{"compound": "ordered LiSbSe1.5S0.5", "space_group": "P1, No. 1", "method": "WC", "remark": "doubtful: it includes the strain energy of another functional's geometry", "excess enthalpy over a mechanical mixture of C2/c LiSbS2 and C2/c LiSbSe2 [meV atom⁻¹]": 6.287}
{"compound": "ordered LiSbSe0.5S1.5", "space_group": "P1, No. 1", "method": "GGA-PBEsol", "remark": "doubtful: the cell and its end members may not have kept one structure", "excess enthalpy over a mechanical mixture of C2/c LiSbS2 and C2/c LiSbSe2 [meV atom⁻¹]": 6.661}